Simulation summary

Compound & Case & Theory & Remark & Energy (enthalpy) relative to AbbA BccB stacking [meV per unit cell] \\
\hline
parallel bilayer of InSe in AbbA AbbA stacking & 4 GPa out-of-plane compression, bottom-to-top site notation, anions capitalized & HSE06-D3(BJ) on r2SCAN+rVV10 geometries & not checked against measurements; sensitive to the layer spacing, which this method didn't relax & 397.49 \\